Calculated properties

Task: estimate the r2SCAN result for HfTaV2C4 (C2/m).
Answer: shortest Hf–X distance (X in the first shell) 2.245 angstrom and distance from Hf to its farthest first-shell neighbor 2.248 angstrom

Q: What does r2SCAN give for Ir7Pb (Fm-3m)?
A: The K0 is 313 GPa.

Task: estimate the HSE06 result for ScNi2Zn (P4/mmm) (on the lattice of TiNi2Zn).
Answer: K0 180 GPa

Task: estimate the PBEsol result for TiNb3W3Al (R3) (-0.75% uniaxial strain along [11-20]).
Answer: mean atomic volume 16.3 Å^3/atom